Simulation summary

| Crystal | Case | Theory | Remark | Association energy (> 0 is attractive) for (Sr_Hf–F_i)^{0} from Sr_Hf^{0} + F_i^{0} [eV] |
|---|---|---|---|---|
| m-hafnium oxide | (Sr_Hf + F_i) complex | PBE0 | Sr_Hf–F_i(0) can rearrange into a lower defect; the host may rearrange around Sr_Hf–F_i(0); Sr_Hf–F_i can rearrange into a lower defect; the host may rearrange around Sr_Hf(0); the host may rearrange around F_i(0); F_i can rearrange into a lower defect | 1.81 |